Computed values

| compound | space group | system | theory | remark | energy of formation [eV] |
|---|---|---|---|---|---|
| FrSbO3 | P-1 | point defect Vac(Fr)^{×}, 30-atom supercell, referenced to the pure elements | PBEsol | doubtful: the cell isn't fully relaxed | 4.6 |
| Al3BN2P2 | P3m1 | point defect Vac(N)^{×} (next to 1 B), 32-atom supercell, referenced to the pure elements | PBEsol | - | 4.4 |
| In7AlP4As4 | Pm | point defect Al(P)^{×} (site 3 of 4), 32-atom supercell, referenced to the pure elements | r²SCAN+D3(BJ)-ATM | doubtful | 2.5 |
| Ti5In3 | P63/mcm | point defect N(i)^{×}, In-rich case, periodic cell with 32 atoms | PBEsol | - | -4.5 |
| Sc4Pd2NiZn | R-3m | point defect Vac(Pd)^{×}, 32-atom supercell, referenced to the pure elements | HSE06 | doubtful: it includes the strain energy of another functional's geometry | 2.5 |
| RhPdCuAl | F-43m | point defect Al(Rh)^{×}, 32-atom supercell, referenced to the pure elements | r2SCAN | - | 1.0 |
| PtNiCuAl3 | P3m1 | neutral Pt vacancy, 36-atom cell, from the pure elements | HSE06 | doubtful: it includes the strain energy of another functional's geometry | 2.6 |
| Sc5Rh4Sn | P4/mmm | point defect Rh(Sn)^{×}, 40-atom supercell, referenced to the pure elements | r2SCAN | doubtful | -0.3 |
| Cs2SrPb2Se4 | C2/m | point defect Cs(i)^{×}, 27-atom supercell, referenced to the pure elements | HSE06 | doubtful: it includes the strain energy of another functional's geometry | 0.8 |
| Ti7Bi | I4/mmm | point defect Ti(Bi)^{×}, Bi-rich case, periodic cell with 32 atoms | r2SCAN | - | 1.0 |
| ZrTiNbN3 | I4mm | point defect Vac(Nb)^{×}, 30-atom supercell, referenced to the pure elements | PET-OMat-S (machine-learned potential) | - | 0.6 |
| SrRhGa6 | P4/mmm | point defect Vac(Rh)^{×}, 32-atom supercell, referenced to the pure elements | PET-MAD-S 1.6 (machine-learned potential) | - | 2.3 |
| Cd3S2Te | P63mc | point defect Vac(S)^{×} (site 2 of 2), 48-atom supercell, referenced to the pure elements | HSE06 | doubtful: it includes the strain energy of another functional's geometry | 2.9 |
| TaNb2Mo3 | Pmma | neutral Ta-on-Nb antisite (next to 4 Mo and 4 Nb), 24-atom cell, from the pure elements | PBEsol | - | 0.0 |
| Zr5AlSb3 | P63/mcm | neutral Sb-on-Al antisite, 36-atom cell, from the pure elements | r²SCAN+SOC | doubtful: it includes the strain energy of another functional's geometry | 0.0 |
| SnGe7 | C2/m | neutral Ge-on-Sn antisite, 32-atom cell, Ge-rich | HSE06 | doubtful: it includes the strain energy of another functional's geometry | 0.1 |